[DFT-r2SCAN] Mg on Ga's site with added H near the interface of SiO2 on the polar faces of GaN, interface 1 (SiO2 on Ga-polar GaN(0001)), 3.5 Å into the GaN (remark: one site in one model; not checked against measurements): reaction energy ΔE of passivation by atom exchange with H2 molecules, for a Fermi level in the middle of the GaN band gap (ΔE < 0 if exothermic) = 0.09 eV